Simulation summary

Q: What does DFT-PBEsol give for Mg4GeSiO8 (P3m1) (+1.5% biaxial strain in the (10-10) plane)?
A: The cell volume per atom is 10.9 Å³ per atom.